Computed values

formula & symmetry & case & method & remark & formation energy [eV] \\
\hline
Si2COS & Cc, no. 9 & neutral vacancy on the oxygen sublattice, 30-atom simulation cell, with respect to the elemental phases & LDA & doubtful: it includes the strain energy of another functional's geometry & 5.43 \\
L12 Zn3Nb & Pm-3m, no. 221 & neutral vacancy on the niobium sublattice, supercell of 32 atoms, under zinc-rich conditions & optB88-vdW & doubtful: it includes the strain energy of another functional's geometry & 1.57 \\